First-principles data

r²SCAN+rVV10 run on monoclinic NaGaI3Br (#14) finished: pressure derivative of the average refractive index (dn/dP) = 86.66 10⁻³ per GPa, highest photoelastic stress coefficient = 51.62 per TPa, max. AOFM for longitudinal acoustic waves = 212.3 10⁻¹⁵ s³/kg, maximum Brillouin figure of merit n⁷p²/(ρv) = 1012.9 10⁻⁹ m² s/kg
r²SCAN+rVV10 run on Si2O3F2 (Cc) finished: pressure derivative of the average refractive index (dn/dP) = 22.27 10⁻³ per GPa, highest photoelastic stress coefficient = 7.4 per TPa, max. AOFM for longitudinal acoustic waves = 10.96 10⁻¹⁵ s³/kg, maximum Brillouin figure of merit n⁷p²/(ρv) = 130.8 10⁻⁹ m² s/kg
r²SCAN+rVV10 run on ferroelastic Pb3(PO4)2 finished: pressure derivative of the average refractive index (dn/dP) = 19.23 10⁻³ per GPa, highest photoelastic stress coefficient = 20.66 per TPa, max. AOFM for longitudinal acoustic waves = 30.3 10⁻¹⁵ s³/kg, maximum Brillouin figure of merit n⁷p²/(ρv) = 402.4 10⁻⁹ m² s/kg
r²SCAN+rVV10 run on Tl2TiO3 (Pnma) finished: pressure derivative of the average refractive index (dn/dP) = 43.64 10⁻³ per GPa, highest photoelastic stress coefficient = 25.97 per TPa, max. AOFM for longitudinal acoustic waves = 112.47 10⁻¹⁵ s³/kg, maximum Brillouin figure of merit n⁷p²/(ρv) = 1866 10⁻⁹ m² s/kg